(010)-oriented Ga2AlSbAs2 surface in Imm2, slab thickness = 18.8 Å | PBE | average nearest-neighbor distance ⟨dNN⟩ 2.521 Å | extent of the slab's atomic coordinates along the surface normal 17.18 Å | separation of the closest pair of atoms 2.487 Å